Computed values

A substitutional C impurity at the O site complexed with a substitutional Si impurity at the Al site (C_O–Si_Al) in sapphire (aluminium oxide) (charge -1, atom: Al with 1 C at 1.86 Å and 5 O at 1.89 to 2.06 Å, 1.9 Å from the defect) was studied in r²SCAN ΔSCF (remark: such values missed their lab check, which had only other elements), where its core-level Al 2p binding-energy shift (relative to the perfect crystal) equals -1.76 eV, its initial-state part of the Al 2p shift (relative to the perfect crystal) equals -1.51 eV and its final-state (screening) part of the Al 2p shift (relative to the perfect crystal) equals -0.25 eV.
The mean line of the regular Al atoms inside the amorphous Al2O3 in a stack of Al2O3 on Al0.25Ga0.75N(0001) was studied in HSE06 ΔSCF (remark: one small model of the interface; the glass has partly ordered; the frozen core made Al's shifts 12% off in test molecules; includes this model's interface dipole), where its core-level Al 2p binding-energy shift (relative to the mean line inside the Al0.25Ga0.75N) equals 1.28 eV.
Within PBEsol ΔSCF on HSE06 geometries, an Al atom (bonded to 4 O at 1.75 to 1.85 Å; 3.6 Å from the defect's centre; 1.5 Å into the amorphous Al2O3 from the interface) at interstitial H (charge +1; 4.0 Å into the amorphous Al2O3 from the interface) in a stack of amorphous Al2O3 on amorphous SiO2 (remark: atoms' shifts narrowly missed their lab check; one small model of the interface; the frozen core made Al's shifts 12% off in test molecules) is found to have a core-level Al 2p binding-energy shift (relative to the mean line inside the amorphous Al2O3 without the defect) of 1.09 eV, an initial-state part of the Al 2p shift (relative to the mean line inside the amorphous Al2O3 without the defect) of 1.02 eV and a final-state (screening) part of the Al 2p shift (relative to the mean line inside the amorphous Al2O3 without the defect) of 0.07 eV.
Within PBEsol ΔSCF on r²SCAN geometries, B on Al's site next to O on N's site in wurtzite AlN (space group P63mc) (charge -1, atom: Al with 1 O at 1.83 Å and 3 N at 1.87 to 1.88 Å, 1.8 Å from the defect) (remark: such values missed their lab check, which had only other elements) is found to have a core-level Al 2p binding-energy shift (relative to the perfect crystal) of -0.02 eV.